1. Pb2TiO6Te in R3, no. 146: HSE calculated min. direct gap 3.90 eV, bandgap calculated with spin–orbit coupling (SOC) 3.57 eV, crystal density 7.43 g cm⁻³, E_compound − E_competing phases 112 meV per atom
2. ordered PbZr0.75Ti0.25O3 in I4mm, no. 107: r²SCAN with the gap of HSE06, with independent particles optical constant k of the film at 248 nm 0.48, thin-film refractive index (n) at λ = 248 nm 3.24